Computed values

Eliashberg theory (on r²SCAN's linear response, with PBEsol's spin-orbit correction) predicts that Pd2PtCu [Cmmm, orthorhombic] has a γ (r2SCAN, with SOC correction if any) of 11.07 mJ/(mol K²), an anisotropic Migdal–Eliashberg critical temperature Tc (r²SCAN, SOC-corrected where applicable) of 0.0 K, an electron-phonon mass enhancement parameter λ at the r2SCAN level, after any spin-orbit coupling correction of 0.27, a Tc (iso. Eliashberg, r2SCAN, incl. any SOC correction) of 0.0 K, a λ⟨ω²⟩ of 67.8 meV² and a r2SCAN logarithmically averaged phonon energy ħω_log, with the spin-orbit coupling correction if any of 13.8 meV.
r²SCAN with the coupling to phonons gives Ti8ON3 [C2/m] a γ (r2SCAN, with SOC correction if any) of 45.68 mJ/(mol K²).